First-principles data

When a neutral Pt-on-B antisite in CaPt2B2C [I4/mmm] (30-atom cell, from the pure elements) is calculated with HSE06 (remark: doubtful: it includes the strain energy of another functional's geometry), the defect formation energy is 2.9 eV. When a neutral Pd vacancy in BaPd2Al [R-3m] (52-atom cell, from the pure elements) is calculated with PBEsol, the defect formation energy is 1.4 eV. We ran HSE06+D3(BJ) on a neutral Se-on-Sn antisite (site 2 of 2) in TaSn3Se8 [P-3m1] (36-atom cell, from the pure elements) (remark: doubtful: it includes the strain energy of another functional's geometry) and found that its defect formation energy is 2.1 eV. When a neutral Cr-on-Ti antisite (site 1 of 2) in silver chromium titanium sulfide AgCrTiS$_4$ [P2] (28-atom cell, chemical potentials of the pure elements) is calculated with GAM (remark: doubtful: it includes the strain energy of another functional's geometry), the defect formation energy is 1.7 eV.